DFT results

According to ωB97M-V//r²SCAN+rVV10, the reaction GeH4(g) + Cl* → H* + GeH3Cl(g) (exchange with a surface group; the two bonds swap partners) at a surface Ge atom next to Si on chlorine-terminated Si(001)-2×1 surface (A = 2.36 nm² per surface cell) (remark: not checked against measurements) has a precursor-state adsorption energy before reaction (negative = bound) of -0.16 eV, a reaction energy ΔE, separated reactants → separated products of -0.02 eV, a ΔE_rxn from the separated reactants to the adsorbed products, prior to desorption of -0.15 eV and a desorption energy of the volatile product of 0.13 eV.